DFT results

Task: estimate the HISS result for SrYO (C2/m).
Answer: calculated band-gap energy 0.0 eV

Q: What does SG4 give for a gallium dopant on a bismuth site (site 1 of 2) in rhombohedral barium bismuthate (1 in 6)?
A: The calculated largest eigenvalue gap in the neighborhood of the Fermi level is 0.718 eV and the calculated ε(lowest unoccupied) − ε(highest occupied) is 0.000 eV.

Q: What does GAM give for neutral nitrogen at an interstitial site in Al4In3AuBa2 (P-4m2, No. 115) (30-atom cell)?
A: The near-Fermi-level density of states (DOS, window half-width ≈ 0.4 eV) is 0.361 states/eV per atom.

Task: estimate the HISS result for AgZr4 (I4/mmm, No. 139).
Answer: near-Fermi-level density of states (DOS, window half-width ≈ 0.2 eV) 0.692 states/eV per atom